When the [WO(C4H4O6)(OH)(H2O)] species in an aqueous medium (distorted square pyramidal, doublet, ligand bound by 1 alcohol O and 1 carboxyl O, protonated at alcohol O and carboxyl O; ligand, in any protonation state: L-tartrate) is calculated with ωB97M-V/SMD//B3LYP-D4 with no outer waters, the unpaired spin population on the W atom is 0.95.